Simulation summary

At the DD-PBE0 on HSE06 geometries level, a Ga vacancy defect complexed with substitutional Sn on the Ga site in wurtzite GaN (#186) (charge 0, spin 1, about Cs symmetry, nucleus: Ga with 4 N at 1.92 to 1.96 Å, 1.92 Å from the atom with the most spin, mean of 2 alike) shows a quadrupole coupling eQVzz/h of ⁶⁹Ga of 11.6 MHz and a net spin on the atom (in its Voronoi cell) of -0.004 electrons.